Simulation summary

4H-SiC in P63mc, S on C's site next to interstitial N, 4H polytype, charge -1, Cs symmetry, atom: the defect's N, with 4 Si as neighbours by DFT-r2SCAN → single-atom (Einstein) wavenumber (stiffest axis, with all other atoms held) 871 cm-1, single-atom (Einstein) wavenumber (middle axis, with all other atoms held) 745 cm-1, single-atom (Einstein) wavenumber (softest axis, with all other atoms held) 650 cm-1